Y3FeNi2 (#123)
functional: DFT (r2SCAN)
average DOS within approximately ±0.2 eV of the Fermi level: 0.612 states/eV per atom